RbAgYBr6 (C2, monoclinic) / r2SCAN+rVV10 / shortest Ag–Br bond length 2.61 Å / shortest Y–Br bond length 2.72 Å / shortest Rb–Br bond length 3.36 Å
SrHgTi2O6 (C2/c, monoclinic) / r²SCAN / atomic volume 15.3 Å3/atom
Cs2PbGeCl6 (Fm-3m, cubic) / r2SCAN+rVV10 / highest Cl NQR frequency 10.3 MHz
ZrCr3 (R-3m, rhombohedral) / r²SCAN / d(log moment)/d(log volume) 1.63 / B 84.5 GPa
TlCdMnCl5 (C2/c) / r2SCAN+U+rVV10 / average partial charge on thallium by Bader partitioning 0.78 e / average partial charge on cadmium by Bader partitioning 1.24 e / average partial charge on manganese by Bader partitioning 1.42 e / average partial charge on chlorine by Bader partitioning -0.69 e
Fe2NiB (Pnma, orthorhombic) / r²SCAN / DOS at the Fermi level 0.50 per eV per atom
CaTiO3 (Cmcm, orthorhombic) / r2SCAN shifted to the HSE06 gap / a-axis refractive index at 589 nm 2.32 / nb(589 nm) 2.32 / refractive index along the c axis at 589 nm 2.31 [lab value: CaTiO3 (perovskite, Pnma): refractive index 2.3, refractive index 2.34 (at 589 nm)]
thiospinel FeSc2S4 / r²SCAN / formation energy -1.70 eV atom⁻¹
RbMoO(PO4)Cl (P4/nmm) / r2SCAN+U / Rb-site Vzz -0.40 ×10²¹ V/m² / electric field gradient asymmetry η at the rubidium nucleus 0.00 / absolute value of the nuclear quadrupole coupling constant of rubidium 1.28 MHz / highest Rb NQR frequency 0.641 MHz / Mo-site Vzz 9.02 ×10²¹ V/m² / electric field gradient asymmetry η at the molybdenum nucleus 0.00
SrCuIn6 (P4/mmm, tetragonal) / r²SCAN / absolute value of the nuclear quadrupole coupling constant of copper 2.22 MHz / highest Cu NQR frequency 1.11 MHz
Ca3Ga9Ge2 (Immm) / r²SCAN / dip position in the reflection spectrum 480 nm / minimum reflectance of the dip 61 %
Zr2MoSi2 (P4/mbm, tetragonal) / r²SCAN / imaginary dielectric function ε2 (interband only) at 3 eV 16 / imaginary dielectric function ε2 (interband only) at 5 eV 8.7